DFT results

Compound, System, Method, Remark, Result
"Si0.5Ge0.5(100)-(2×1), with one Cl on each dimer atom", "etch step H(g) → H (on its neighbour Si), with the surface's Si-Si parted (the first reaction of H• near the Si-Si back bond of (*GeCl)(*Si)2SiCl), near the site: one Si atom starts bonded to Si at 2.36, Si at 2.36, Si at 2.39, Ge at 2.41 Å, 1.22 nm² cell", r²SCAN+rVV10, one random arrangement of the alloy; the saddle may be that of another motion, change in zero-point energy from the adsorbed state to the transition state 0.01 eV; ΔZPE of the transition state relative to the separated reactants 0.04 eV
"monoclinic ZrO2(-111), hydroxylated with 2.3 nm⁻² terminal OH, 2.3 nm⁻² bridging OH and 2.3 nm⁻² H2O", "reaction O-H* + AlMe2(OiPr) → O-AlMe(OiPr)* + CH4 (first ligand exchange), 1.33 nm² surface cell", r²SCAN+rVV10, other bonds change too, ΔE_ZPE of the intrinsic activation barrier (adsorbed state → TS) -0.10 eV; ZPE shift of the initial-state adsorption energy (before reaction) 0.04 eV
"SiO2(101) (α-cristobalite, 4.9 single silanols/nm²)", "reaction O-H* + Ti(OEt)4 → O-Ti(OEt)3* + EtOH (first ligand exchange), 1.63 nm² supercell", r²SCAN+rVV10, -, ΔZPE‡ relative to the adsorbed pre-reaction complex -0.09 eV; ΔZPE (separated reactants → transition state) -0.07 eV; ZPE(adsorbed pre-reaction complex) − ZPE(separated reactants) 0.01 eV; zero-point energy correction to the reaction energy (separated reactants to separated products) 0.00 eV
bare InN(10-10), "reaction Ga(CH3)3(g) → Ga(CH3)2* + CH3* (dissociative adsorption; Ga(CH3)2 goes to the N atom and CH3 to the In atom) at two top atoms that face each other across a trough (bare In and bare N), 1.61 nm² surface cell", r²SCAN+rVV10, -, "ΔE_ZPE of the intrinsic activation barrier (adsorbed state → TS) 0.00 eV; ZPE(TS) − ZPE(separated reactants) 0.01 eV; ZPE shift of the initial-state adsorption energy (before reaction) 0.01 eV; ΔE_ZPE of the product state, referenced to the separated reactants 0.01 eV"
"hydroxylated hexagonal La2O3(0001), with 10.0 OH per nm²", "reaction O-AlMeCl* + H2O → O-AlCl(OH)* + CH4 (co-reactant's ligand exchange; following O-H* + AlMe2Cl → O-AlMeCl* + CH4; the grafted Al is bonded to one O and one OH of the surface), 1.20 nm² cell", r²SCAN+rVV10, the saddle covers only a later part of the step, ΔE_ZPE of the intrinsic activation barrier (adsorbed state → TS) -0.10 eV; ZPE(TS) − ZPE(separated reactants) -0.02 eV
"hydroxylated wurtzite ZnO(0001), with 5.6 bridging OH per nm²", "reaction O-H* + Ga(NMe2)3 → O-Ga(NMe2)2* + HNMe2 (first ligand exchange), 1.08 nm² cell", r²SCAN+rVV10, a more strongly bound state lies off this path; the polar slab has an unscreened field, ΔE_ZPE of the intrinsic activation barrier (adsorbed state → TS) -0.01 eV; ZPE shift of the initial-state adsorption energy (before reaction) 0.04 eV
"hydrogen-passivated (2×1) reconstruction of the germanium (001) surface, outside the reaction site", "reaction Si2H5* + H* → SiH2* + SiH4(g) (elimination from an adsorbed fragment; the group's SiH3 leaves with the other site's H, and its Si atom bonds to that site) at neighbouring atoms of two dimers in one row (Ge-Si2H5 and Ge-H), 2.56 nm² surface cell", r²SCAN+rVV10, -, zero-point vibrational energy correction to the barrier height -0.08 eV; zero-point vibrational contribution to the energy of reaction to the separated products -0.04 eV
F-passivated Si(111), "reaction H(g) + F* → HF(g) (abstraction by a radical) at a surface Si atom, 1.15 nm² surface cell", r²SCAN+rVV10, -, ΔE_ZPE of the intrinsic activation barrier (adsorbed state → TS) -0.05 eV; ZPE(TS) − ZPE(separated reactants) -0.02 eV; ZPE shift of the initial-state adsorption energy (before reaction) 0.03 eV
β-Si3N4(0001) with 6.0 OH and 6.0 NH per nm², "etch step (*N)2(*NH)Si(OH) + HF(g) + HF(g) → (*N)(*NH)SiF(OH) + *NH + HF(g) (HF breaking the Si-N back bond (to *N), with a second HF as the proton's relay), 1.50 nm² cell", r²SCAN+rVV10, "the saddle may be that of another motion; the surface is metastable, as it has a lower form", vibrational zero-point correction to ΔE‡ with respect to the pre-reaction adsorption complex 0.04 eV; ΔZPE (separated reactants → TS) 0.19 eV
"hydroxylated α-Al2O3(0001), with 5.1 terminal OH and 5.1 bridging OH per nm²", "reaction O-H* + GaMe3 → O-GaMe2* + CH4 (first ligand exchange), 1.37 nm² cell", r²SCAN+rVV10, -, ΔZPE‡ relative to the adsorbed pre-reaction complex -0.10 eV; ΔZPE (separated reactants → transition state) -0.02 eV; ZPE(adsorbed pre-reaction complex) − ZPE(separated reactants) 0.08 eV; zero-point energy correction to the reaction energy (separated reactants to separated products) 0.05 eV
otherwise unpassivated GaN(10-10) surface, "reaction GaCl2* + H* → GaCl* + HCl(g) (elimination from an adsorbed fragment; the group's Cl leaves with the other site's H) at two bonded surface atoms (Ga-H and N-GaCl2), 1.32 nm² surface cell", r²SCAN+rVV10, the saddle covers only part of the step; the surface rearranged as it relaxed, zero-point vibrational energy correction to the barrier height -0.04 eV
TiN(111) capped by a complete NH layer occupying the next N layer's sites, "reaction N-H* + SiH(NMe2)3 → N-SiH(NMe2)2* + HNMe2 (first ligand exchange), 0.93 nm² surface cell", r²SCAN+rVV10, -, ΔE_ZPE of the intrinsic activation barrier (adsorbed state → TS) 0.08 eV; ZPE(TS) − ZPE(separated reactants) 0.09 eV; ZPE shift of the initial-state adsorption energy (before reaction) 0.01 eV; zero-point energy correction to the reaction energy from the separated reactants to the separated products 0.01 eV